First-principles data

When Y3GaAlSi4 in P3m1 is calculated with PBEsol, the magnetization M is 0.0 μB per atom.

When Tl2Ba3I8 in C2 is calculated with r²SCAN, the magnetization M is 0.0 μB per atom.

When Mg3NF3 in Pm-3m is calculated with r²SCAN, the magnetization M is 0.0 μB per atom.

We ran r²SCAN on RbBeB3N4 in Pmm2 and found that its magnetization M is 0.0 μB per atom.